arsenic selenide [No. 12], nanosheet, 2-layer-thick film by LDA -> mean electron mass 0.12 electron masses
CdHgSeTe [No. 160], (11-20) slab, film 4.6 angstroms in thickness by PW91 -> electron affinity 3.58 eV